First-principles data

BaMnP₂S₈ (P-3) | r²SCAN (remark: may be too low, without LO-TO splitting) | highest phonon frequency ω_max: 593 cm^-1